DFT results

rVV10 gives Ta substituting for V in 1T-VTe2 in P-3m1 (1 in 9) a density of states within about 0.4 eV of the Fermi level of 0.821 states/eV per atom, a spin polarisation near the Fermi level of 51.58 % and a largest spin moment on one atom of 1.403 μB.